diamond cubic Si (space group Fd-3m), Co on Si's site, charge -1, spin 1, about Cs symmetry, nucleus: Si with 4 Si at 2.34 to 2.36 Å, 3.9 Å from the atom with the most spin by PBEsol on HSE06 geometries (remark: the isotropic part lacks core polarization) -> isotropic part of the ²⁹Si hyperfine tensor -9.51 MHz, A_dip(²⁹Si) (A∥ = A_iso + 2A_dip) -1.49 MHz